First-principles data

We ran r²SCAN on interstitial C paired with Rh substituting for Cu in Cu (copper) in Fm-3m (supercell of 108 sites, pair distance 4.07 Å, 1 shared host neighbour, C with 6 neighbouring Cu) and found that its nearest C–Cu separation is 1.90 Å.